Compound	Space group	Method	Elastic constant C44 [GPa]	Poisson's ratio (Hill average)	Longitudinal speed of sound in a polycrystal [km/s]	Transverse speed of sound in a polycrystal [km/s]	Elastic Debye temperature [K]
Ta2Pt9Ni	P4/mmm	SevenNet-0 (machine-learned potential)	63.57	0.401	3.957	1.609	217.6
Sc2RuIr	Fm-3m	HSE06	75.99	0.283	5.406	2.973	389.1
rhombohedral Ba3 O4 Zn1	R-3c	MACE-MPA-0 (machine-learned potential)	31.30	0.298	4.370	2.344	289.8
tetragonal In4 V5	I4/mmm	PET-OMat-S (machine-learned potential)	50.71	0.372	4.469	2.017	261.6